rutile GeO2 in P4_2/mnm, B dopant on an O site (B(O)) by DD-RSH-CAM → off-center distance of the B dopant, charge state +3 1.75 Å